First-principles data

Task: estimate the PBEsol result for L21 Fe₂TaAl.
Answer: mass density 10.63 g/cc, nearest-neighbor distance averaged over all atoms 2.531 Å, a 5.845 Å and ⟨dNN⟩ (Al site, 8-fold coordination) 2.531 Å